Simulation summary

InGa4AlAs2N4 (space group P1) | PET-MAD-S 1.6 (machine-learned potential) | polycrystalline transverse sound velocity: 3.398 km/s | θD from elastic constants: 459.0 K
Co4Pt6Ni2Cu3Au (space group P1) | MACE-MPA-0 (machine-learned potential) | polycrystalline transverse sound velocity: 2.218 km/s | θD from elastic constants: 310.5 K
Cu2RuPtZn (space group C2) | PET-OMAD-S (machine-learned potential) | polycrystalline transverse sound velocity: 2.130 km/s | θD from elastic constants: 304.1 K
CoPtCu4 (space group P-3m1) | DFT (PBEsol) | polycrystalline transverse sound velocity: 2.599 km/s | θD from elastic constants: 378.2 K
Hf4TaNb2C7 (space group Cm) | PET-MAD-S 1.6 (machine-learned potential) | polycrystalline transverse sound velocity: 3.840 km/s | θD from elastic constants: 554.8 K
Be2Ge2PSbAs2 (space group C2) | GAM | polycrystalline transverse sound velocity: 3.350 km/s | θD from elastic constants: 395.5 K
LaMn6Sn4Ge2 (space group P6/mmm) | DFT (PBEsol) | polycrystalline transverse sound velocity: 3.138 km/s | θD from elastic constants: 408.1 K
Ga2AlAsTe2S (space group Cm) | DFT (PBEsol) | polycrystalline transverse sound velocity: 2.237 km/s | θD from elastic constants: 247.6 K
Cu3Ga3S2O4 (space group P-1) | SevenNet-0 (machine-learned potential) | polycrystalline transverse sound velocity: 2.190 km/s | θD from elastic constants: 309.6 K
MgGaAlSe2STe (space group P1) | DFT (PBEsol) | polycrystalline transverse sound velocity: 2.129 km/s | θD from elastic constants: 238.9 K
CrNi5 (space group P4/mmm) | DFT (PBEsol) | polycrystalline transverse sound velocity: 3.471 km/s | θD from elastic constants: 528.0 K
Ti7Fe5Co (space group Cm) | SevenNet-0 (machine-learned potential) | polycrystalline transverse sound velocity: 2.118 km/s | θD from elastic constants: 299.7 K
Ta4Os3Ru (space group C2) | PET-MAD-S 1.6 (machine-learned potential) | polycrystalline transverse sound velocity: 2.252 km/s | θD from elastic constants: 297.5 K
Ca7ZnRu2O12 (space group R32) | SevenNet-l3i5 (machine-learned potential) | polycrystalline transverse sound velocity: 3.003 km/s | θD from elastic constants: 429.1 K
BaSr3Se3Te (space group Pmmm) | r2SCAN meta-GGA | polycrystalline transverse sound velocity: 2.344 km/s | θD from elastic constants: 238.6 K
Cd3ZnTe3Se (space group Cm) | PET-OMat-S (machine-learned potential) | polycrystalline transverse sound velocity: 1.697 km/s | θD from elastic constants: 176.7 K
Sn3Ge2 (space group Imm2) | PET-OMAD-S (machine-learned potential) | polycrystalline transverse sound velocity: 1.935 km/s | θD from elastic constants: 208.1 K
Na10AsPO8Te2 (space group P-4m2) | DFT (PBEsol) | polycrystalline transverse sound velocity: 2.349 km/s | θD from elastic constants: 290.2 K
Nb5VNi2 (space group P-4m2) | r2SCAN meta-GGA | polycrystalline transverse sound velocity: 3.171 km/s | θD from elastic constants: 421.8 K
Mg3Y2CuAu (space group Amm2) | PET-OMat-S (machine-learned potential) | polycrystalline transverse sound velocity: 1.804 km/s | θD from elastic constants: 210.9 K
Mn2VB4 (space group P1) | SevenNet-0 (machine-learned potential) | polycrystalline transverse sound velocity: 3.943 km/s | θD from elastic constants: 653.7 K
Ba4Co3NiGa8 (space group Cm) | PET-OMat-S (machine-learned potential) | polycrystalline transverse sound velocity: 1.913 km/s | θD from elastic constants: 225.5 K
PdPtNi2Si4 (space group Pm) | SevenNet-0 (machine-learned potential) | polycrystalline transverse sound velocity: 2.139 km/s | θD from elastic constants: 300.3 K
CrRu6Pd2 (space group Immm) | MACE-MPA-0 (machine-learned potential) | polycrystalline transverse sound velocity: 3.538 km/s | θD from elastic constants: 484.6 K
CsK3Na4Se2Te2 (space group I4mm) | DFT (PBEsol) | polycrystalline transverse sound velocity: 1.763 km/s | θD from elastic constants: 183.5 K
NaLi2Lu3Rh3Sb3 (space group Imm2) | SevenNet-0 (machine-learned potential) | polycrystalline transverse sound velocity: 1.396 km/s | θD from elastic constants: 178.7 K
AgSnSiAs3 (space group P1) | PET-MAD-S 1.6 (machine-learned potential) | polycrystalline transverse sound velocity: 2.122 km/s | θD from elastic constants: 241.9 K
La4Fe3CoSn4N4 (space group I-42m) | MACE-MPA-0 (machine-learned potential) | polycrystalline transverse sound velocity: 1.817 km/s | θD from elastic constants: 232.9 K
HfZr3In4N8 (space group I4mm) | PET-MAD-S 1.6 (machine-learned potential) | polycrystalline transverse sound velocity: 3.766 km/s | θD from elastic constants: 537.2 K
Rb3Li2I5 (space group Immm) | DFT (PBEsol) | polycrystalline transverse sound velocity: 1.350 km/s | θD from elastic constants: 134.6 K
FeMoCo16 (space group C2/m) | EAM (force field) | polycrystalline transverse sound velocity: 2.358 km/s | θD from elastic constants: 351.1 K
Ti2Rh8Zn3InGa2 (space group I4/mmm) | PET-MAD-S 1.6 (machine-learned potential) | polycrystalline transverse sound velocity: 2.675 km/s | θD from elastic constants: 368.9 K